DFT results

Formula & Symmetry & System & Method & Remark & Result \\
\hline
a 6-atom Cu cluster on α-cristobalite SiO2(101) with 2.4 OSiMe3 and 2.4 OH per nm² & - & lowest form found, unreacted with the surface & HSE06+D3(BJ)//r2SCAN+rVV10 & the same calculation in r2SCAN+rVV10 missed its lab check; an atom lies within the surface; may include a change of the surface itself; includes the cost of raising sunken adatoms to the surface & cluster binding energy per atom vs. separated adatoms on the surface (positive = bound) 1.51 eV \\
decomposition Al(C2H5)Cl2* → Al(C2H5)Cl* + Cl* over Al-terminated γ-TiAl(110) & - & - & harmonic transition-state theory on optB88-vdW//rev-vdW-DF2 & the same calculation in rev-vdW-DF2 missed its lab check on barriers & log10(kf/s⁻¹) at 200 °C 10.5; log10(kf/s⁻¹) at 300 °C 10.8; log10(kf/s⁻¹) at 400 °C 11.1; log10 of the site-normalized backward rate constant in s⁻¹ at unit coverages, 300 °C 12.2; log10 of the reaction probability per gas-surface collision at 300 °C 0.0 \\
Si32P4O74 supercell representing PSG with Si/P = 8 & - & reaction P-O + H2O → P-OH + H-O of one molecule with one P-O bond, at one 1.59 Å bond picked as typical, with the attacked P bonded to 4 O, and the leaving O to 2 P at an angle of 133° to the bond & r2SCAN+rVV10 & the glass is a bond-switching model & calculated electronic gap of the cell at k = 0 before the gas molecule enters 5.77 eV; calculated Eg (supercell, Γ, pre-reaction complex) 5.41 eV; calculated Eg (supercell, Γ, product state) 5.75 eV \\
substrate-free Hf0.5Zr0.5O2 film 5 cation layers thick, cut parallel to the (-111) plane of the monoclinic P21/c crystal & - & Hf and Zr in alternate planes, with 3 H2O taken up on each face per 44 Å² cell & r2SCAN+rVV10 & not checked against measurements; sensitive to the arrangement of H; the k-mesh can miss a band edge & VBM depth below the mean vacuum level of the two faces 6.16 eV; electron affinity χ (two-surface average) 1.81 eV; calculated Eg (counting any surface states) 4.4 eV \\
α-PbO2-type TiO2 with 2 Dy for Ti and 1 O vacancy in 8 formula units & - & lowest arrangement found, stress-free, space group P1 & r2SCAN+rVV10 & not checked against measurements; the α-PbO2-type cell is probably only metastable; the α-PbO2-type cell is partly reconstructed; the α-PbO2-type cell's phonons weren't tested & average distance from Ti to its bonded neighbors 1.919 Å; CN_eff(Ti) 5.1; average distance from Dy to its bonded neighbors 2.299 Å; CN_eff(Dy) 6.8 \\
amorphous In-Ga-Zn-O (In:Ga:Zn = 2:1:3) & - & O atom (bonded to 1 In, 1 Ga and 2 Zn; 2.79 Å from the defect) at an O vacancy holding two H (charge 0; as two H on metals; the missing O was bonded to 1 In, 1 Ga and 2 Zn; nearest metals Ga at 1.9 Å, Zn at 2.1 Å, Zn at 2.1 Å, In at 2.4 Å and Zn at 3.3 Å) & HSE06 on r2SCAN geometries & such values missed their lab check; a learned potential made the glass & ¹⁷O quadrupolar coupling constant C_Q -4.43 MHz \\
adsorbate-free Ir (111) facet & - & surface Ir atom (bonded to 9 Ir, and to C of the adsorbate; 0.2 Å above the adsorbate-free surface's top heavy atom; one of 2 alike) beside reacted Cr(CO)6 (split into C4CrO4 (on Ir) and 2 × CO (on Ir)), coverage 0.98 per nm² & r2SCAN on r2SCAN+rVV10 geometries & other products may be lower & ground-state Bader charge of Ir 0.09 e; Bader atomic charge q(Ir) in the core-hole final state, hole charge counted -0.07 e \\
aniline adsorbed on hydroxylated wurtzite ZnO(10-10), with 3.0 terminal OH, 3.0 bridging OH and 3.0 H2O per nm² & - & coverage 0.75 per nm², intact & r2SCAN+rVV10 & - & surface preparation energy (distortion to the adsorption geometry) 0.49 eV; E(adsorbate in adsorbed geometry) − E(relaxed free adsorbate) 0.02 eV; interaction energy between the deformed adsorbate and the deformed surface -1.37 eV; nonlocal dispersion contribution to the adsorption energy -0.35 eV \\
reaction Cu(hfac)(cod)* → Cu(cod)* + hfac* on Cu(111) & - & cod: 1,5-cyclooctadiene, hfac: hexafluoroacetylacetonate & RPBE//rev-vdW-DF2 & no saddle was found on the path; the reactant is unbound in this method, so this means little & proposed-path barrier height above the adsorbed initial state 1.13 eV \\
TiN (100) surface, bare before adsorption, with 11.2 × 10¹⁴ H atoms/cm² adsorbed & - & 0.71 nm² cell & r2SCAN+rVV10 & a rebuilt layer, which a real surface needn't reach & initial mean Bader charge of surface Ti later bonded to 1 added H 1.82 e; avg. Bader partial charge, surface Ti carrying 1 added H, after modification 1.72 e; initial mean bond distance to back-bonded N neighbors, intact bonds, for surface Ti that takes up 1 added H 2.096 Å; mean d(Ti–N) of intact back bonds, post-modification, surface Ti with 1 added H 2.087 Å \\
V_O defect in amorphous In-Zn oxide, In/Zn = 1/3 & - & 153-atom sample no. 2 & DD-PBE0 & a learned potential made the glass; not checked against measurements & energy separation EC − ET for the +2/0 transition between the lowest-energy sites of the two charge states -0.24 eV \\
aqueous equilibrium [Cu(CN)3]²⁻ + CN⁻ ⇌ [Cu(CN)4]³⁻ & - & ligand, in any protonation state: cyanide & ωB97M-V/SMD//B3LYP-D4 with no outer waters & this method missed its lab check; the method's mean absolute error on like measurements is 8.1 log units & lg K for complex formation at 25 °C 0.1; ΔrG° at 25 °C -0.6 kJ mol⁻¹ \\
amorphous InGaZnO4 (cooled at 270 K/ps) & - & O atom (bonded to 1 In and 2 Ga; 3.42 Å from the defect) at interstitial H (charge -1; as a hydroxyl; nearest metals Zn at 2.6 Å, Zn at 2.7 Å, Zn at 2.8 Å, In at 2.9 Å and In at 3.3 Å) & HSE06 on r2SCAN geometries & such values missed their lab check; a learned potential made the glass; metals trap two of the electrons, and in HSE06 such forms are almost never as stable as charge +1; includes a lasting rearrangement of the glass & ¹⁷O quadrupolar coupling constant C_Q 5.87 MHz \\
PF2* on Co(0001) & - & - & rev-vdW-DF2 & this method missed its lab check & formation energy relative to HF(g), PH3(g) and H2(g) -2.34 eV \\
SiPh(OMe)3 adsorbed on amorphous Si3N4 with 4.3 NH2 and 4.3 NH per nm² & - & coverage 0.43 per nm², intact & RPBE-D3//r2SCAN+rVV10 & not checked against measurements; one small patch, and a learned potential made the glass; the surface is metastable, as it has a lower form & E_slab+ads − E_slab − E_ads,free -1.08 eV \\
substrate-free HfO2 film 5 cation layers thick, cut parallel to the (-111) plane of the monoclinic P21/c crystal & - & with 3 HCl taken up on each face per 44 Å² cell & PBEsol on r2SCAN+rVV10 geometries & not checked against measurements; sensitive to the arrangement of H & magnitude of the vacuum-level offset between the two faces 0.00 eV \\
bare Si(100), with buckled dimers (p(2×2)) & - & Cl atom (bonded to Hf; one of 2 alike) of intact adsorbed HfCl4, coverage 0.85 per nm² & r2SCAN on r2SCAN+rVV10 geometries & at best metastable, as a reacted form is lower & ground-state Bader charge of Cl -0.57 e \\
wurtzite GaN with Sc on 50% of the cation sites & - & (0001) film at +3% biaxial strain, one quasi-random Ga24Sc24N48 cell, lowest unconstrained path found for polarization reversal in 48 formula units & HSE06 on r2SCAN+rVV10 geometries & not checked against measurements & ferroelectric switching energy barrier 32.8 meV per formula unit \\
wz-AlN:Mg,Ta with 25% Mg and 12.5% Ta as percentages of all cation sites & - & stress-free, one quasi-random Al30Mg12Ta6N48 cell & r2SCAN+rVV10 & - & CN_eff(N) 3.8; mean bond length at N sites 1.932 Å \\
surface reaction RuH2(PF3)2(ad) → RuH2(PF3)(ad) + PF3(ad) on Al-terminated RuAl(100) after deposition of 7.4 Al atoms/nm² & - & 1.07 nm² cell & optB88-vdW//rev-vdW-DF2 & this method puts whole depositions too far uphill & surface reaction energy ΔE, each adsorbate in its own cell 0.20 eV \\
NaHg2 & P6/mmm & - & PBEsol + Boltzmann transport with electron-phonon scattering & the same calculation in r2SCAN missed its lab check on Hall coefficients for a constant mean free path; the lattice has imaginary phonons at 295 K in one or more functionals; the phonons aren't converged & ordinary Hall coefficient R0 at 295 K in a weak field parallel to a (negative for electron-like carriers) -1.09 ×10⁻¹⁰ m³/C; RH (ordinary, B → 0, B ∥ c, T = 295 K, negative if electron-like) -2.92 ×10⁻¹⁰ m³/C; ordinary Hall effect (OHE) coefficient averaged over orientations at 295 K (weak field, negative for electrons) -1.70 ×10⁻¹⁰ m³/C; Hall mobility μH limited by electron-phonon scattering (T = 295 K, from orientationally averaged quantities) 11 cm² V⁻¹ s⁻¹ \\
electron-impact ion-pair formation from gas-phase Zn(OAc) giving Zn⁺ + OAc⁻ & - & - & B2GP-PLYP-D3(BJ)//ωB97X-D3(BJ) & not checked against measurements & thermodynamic threshold (T = 0 K) 8.18 eV \\
H transfer to the surface (SiH2Cl2* → SiHCl2* + H*) on the Si-terminated C54-TiSi2(111) slab with a preadsorbed Si adlayer of 8.8 atoms nm⁻² & - & 1.36 nm² cell & harmonic transition-state theory on r2SCAN+rVV10//rev-vdW-DF2 & the same calculation in rev-vdW-DF2 missed its lab check on clean surfaces' barriers & log10(kf/s⁻¹) at 200 °C 3.3; log10(kf/s⁻¹) at 300 °C 4.8; log10(kf/s⁻¹) at 400 °C 5.9; log10 of the site-normalized backward rate constant in s⁻¹ at unit coverages, 300 °C -0.7; log10 of the reaction probability per gas-surface collision at 300 °C -8.1 \\
N dangling bond (backed by two Si) with S in place of the N near the interface of SiO2 on Si3N4 & - & 6.0 Å into the amorphous Si3N4 from interface 2 & HSE06 & one site in one model; shallow levels aren't counted & stable defect charge at EF − EV = 0, with EV that of a-Si3N4 2 e; stable defect charge for the Fermi level at the bottom of the conduction band of amorphous Si3N4 0.00 e \\
Hf(NMe2)4 adsorbed on bare InP(110) & - & coverage 0.68 per nm², intact & rev-vdW-DF2//r2SCAN+rVV10 & the same calculation in r2SCAN+rVV10 missed its lab check & E_slab+ads − E_slab − E_ads,free -1.65 eV \\
bare Ru(0001) versus methylated amorphous SiO2 (a model of SiOCH), with 2.8 Si-CH3 and 1.4 OH per nm² & - & initial uptake of bis(ethylcyclopentadienyl)ruthenium after the inhibitor butanal (100 Pa; a layer with a one-molecule gap in each cell wherever it stays), precursor at 10 Pa & transition-state theory on r2SCAN+rVV10 (no better than guessing on published processes) & this method missed its lab check on sticking probabilities; first steps on ideal surfaces, not a film's selectivity; one patch of a glass that a learned potential made; the limits are for a further step that takes 1 s or no time; the slab may have a lower form; this approach missed its lab check on selectivity; uptake on Ru(0001) may be too high; uptake on SiOCH may be too high & lower bound on log10 of the ratio of uptake rates, Ru(0001) to SiOCH, at 150 °C 18.8; upper bound on log10 of the uptake-rate ratio, Ru(0001) to SiOCH, at 150 °C 22.8 \\
Sb on the Si site at the (114)[1-10] symmetric tilt grain boundary in C11b MoSi2 & - & substituting on the most open Si site, one solute atom per 0.81 nm² & r2SCAN & not checked against measurements & bulk-to-segregation-site energy difference for the solute, substitutional in bulk MoSi2 as reference (negative = exothermic segregation) -0.97 eV \\
a free-standing (111) film of 8 cation layers cut from monoclinic (P21/c) ZrO2 & - & bare & r2SCAN+rVV10 & not checked against measurements & layer-averaged cation Bader charge (cation layer 1 from the surface, mean of top and bottom) 2.63 e; layer-averaged cation Bader charge (cation layer 2 from the surface, mean of top and bottom) 2.67 e; layer-averaged cation Bader charge (cation layer 3 from the surface, mean of top and bottom) 2.67 e; layer-averaged cation Bader charge (cation layer 4 from the surface, mean of top and bottom) 2.67 e \\
Pt & Fm-3m & slip by 1/2[1-10] on (111) & r2SCAN & not checked against measurements & unstable SFE with both in-plane and out-of-plane relaxation 336 mJ/m²; fraction of the full slip at which the generalized stacking fault energy peaks, also relaxed laterally 0.53 \\
vapor-phase Ir(SiH3)(CO)3 splitting into neutral Ir(CO)3 and SiH3 fragments & - & - & PBE0-D3(BJ)//ωB97X-D3(BJ) & not checked against measurements & BDE(0 K) 3.08 eV \\
TaC & Fm-3m & in tension along [100], other stresses relaxed & RPBE & the same calculation in r2SCAN missed its lab check; in r2SCAN an instability sets in before the peak & ideal tensile strength (ITS, first local maximum in true stress) 38.8 GPa \\
gas-phase reaction RuCp2 + SiH(NH2)3 → RuHCp + Si(NH2)3(cyclo[CHCHCHCHCH]) & - & second reactant: a molecular model of a hydride on nitride; surface modeled: silicon nitride & transition-state theory with Eckart tunneling on PW6B95-D3(BJ)//ωB97X-D3(BJ) & not checked against measurements; in ωB97M-V at 300 °C it's limited by the products' separation, so only an upper bound; another of the model's groups binds in the highest saddle, which may lie too low & log10(k∞/cm³ molecule⁻¹ s⁻¹) at 100 °C -55.5; log10(k∞/cm³ molecule⁻¹ s⁻¹) at 200 °C -45.1; log10(k∞/cm³ molecule⁻¹ s⁻¹) at 300 °C -38.4; log10(k∞/cm³ molecule⁻¹ s⁻¹) at 400 °C -33.7 \\